Simulation summary

Within DFT (r2SCAN), RbMnCrS₂ [I4̄m2, tetragonal] is found to have a volume of 24.5 Å³ per atom.

CaPdSn [Pnma, orthorhombic] was studied in DFT (r2SCAN), where its volume equals 22.6 Å³ per atom.

Li4Ag2F11 [Amm2] was studied in DFT (r2SCAN), where its average altermagnetic (AM) splitting of opposite-spin bands equals 0.000 eV, its maximum altermagnetic spin splitting equals 0.00 eV and its transport spin polarization for the optimal current direction equals 0.0 %.

MnZnGa [P4/nmm, tetragonal] was studied in DFT (r2SCAN), where its crystallographic density D_x equals 6.80 g/cm^3, its atomisation energy per atom equals 2.56 eV/atom and its N(E_F) equals 0.424 per eV per atom.

Within DFT (r2SCAN), BaCu2P2 [I4/mmm] is found to have a crystallographic density D_x of 5.63 g/cm^3, an atomisation energy per atom of 3.96 eV/atom and a N(E_F) of 0.50 per eV per atom.

Within r2SCAN+rVV10, ZrNCl [R-3m] is found to have a crystallographic density D_x of 4.50 g/cm^3 and an atomisation energy per atom of 6.22 eV/atom.

Ra₃BaO₄ [P6̄m2, hexagonal] was studied in DFT (r2SCAN), where its ε_inf equals 4.12, its lowest optical phonon frequency at Γ equals 31 cm⁻¹ and its wavenumber of the highest vibrational mode at the Brillouin zone center with TO–LO splitting equals 400 cm⁻¹.

Within HSE06+D3, LaBiO₂Se [I4mm, tetragonal] is found to have a volume of 18.4 Å³ per atom.

NaCrTiO4 [P21/m] was studied in r2SCAN+U, where its max. atomic moment equals 2.41 Bohr magnetons, its magnetization equals 0.00 T and its lowest energy among non-FM spin configurations, referenced to FM equals -8 meV per magnetic atom.

Within hybrid DFT (HSE06), BaPa₂TiN₅ [Immm, orthorhombic] is found to have a volume of 14.4 Å³ per atom.

Within DFT (r2SCAN), Li₃Mg₂Hf₂B₂ [P6̄m2, hexagonal] is found to have a bulk modulus B of 47 GPa.

AlSCl [Iba2] was studied in r2SCAN+rVV10, where its crystallographic density D_x equals 2.12 g/cm^3, its energy relative to competing phases equals 18 meV atom⁻¹ and its atomisation energy per atom equals 4.22 eV/atom. Experimentally, AlSCl (orthorhombic) has a density of 1.87 g/cm³.

Rb₂NaTlCl₆ [Fm3̄m, cubic] was studied in r2SCAN+rVV10, where its volume equals 28.7 Å³ per atom.

Within r2SCAN+rVV10, CsRuCl₃ [Pm3̄m, cubic] is found to have an E_f of -1.21 eV/atom.

titanium(III) oxyfluoride [Pmn2₁, orthorhombic] was studied in r2SCAN+U, where its E_f equals -3.40 eV/atom.

Within DFT (r2SCAN), RbCuH₂ [Fd3̄m, cubic] is found to have a volume of 14.6 Å³ per atom.